DFT results

At the r2SCAN level, Ta_Zr in tetragonal CuSi2Zr [P4/nmm] (x_Ta = 12.5%) shows a unit-cell parameter a of 3.672 Å, a cell parameter along the c axis of 9.044 Å, a mean dopant-site bond length (CN = 12) of 2.826 Å and a relative change in volume per atom of -1.502 %.